Simulation summary

[HISS+SOC] Ba6RuPtPd8Au8 (P2): computed band gap = 0.00 eV